First-principles data

| Compound | Space group | Case | Method | Remark | Result |
|---|---|---|---|---|---|
| cubic Ag3Te | No. 221 | - | PBEsol | - | volume 19.1 Å³/atom |
| trigonal Co2CaO6 | No. 162 | - | PBEsol+DMFT | - | largest lasting moment of a d shell in the paramagnet 1.399 μB; largest instantaneous moment of a d shell 1.996 μB; mass enhancement of the quasiparticles 2.827 |
| hexagonal VZrAs2 | No. 186 | - | PBEsol | not the ground state | volume 17.6 Å³/atom |
| rhombohedral Ni2PdCo | No. 160 | - | PBEsol | - | energy of formation 0.06 eV/atom |
| InGa4As2Sb3 | R3m | -1.5% uniaxial strain along [0001] | r2SCAN | without LO-TO splitting | top optical phonon 259 cm-1 |
| cubic VGaBa2O6 | No. 225 | - | r2SCAN | - | volume 12.3 Å³/atom |
| orthorhombic Al4P3Sb | No. 38 | - | vdW-DF3-opt2 | - | volume 22.7 Å³/atom |
| monoclinic Ti2LaKO6 | No. 12 | +1% uniaxial strain parallel to [010] | PBEsol+DMFT | - | calculated band gap 4.93 eV |
| Ti4Co7Ni | P2/m | at 10 GPa | CHGNet 0.3.0 (machine-learned potential) | - | lowest optical phonon at the zone centre (negative if imaginary) -120.0 cm⁻¹ |
| HfTiCSb | P63mc | - | PBEsol | - | bulk modulus 151 GPa |
| orthorhombic InAg2 | No. 59 | - | LDA | - | volume 18.0 Å³/atom |
| tetragonal Zn3AgZr4 | No. 123 | - | HSEsol | - | density of states within about 0.2 eV of the Fermi level 0.449 states/eV per atom |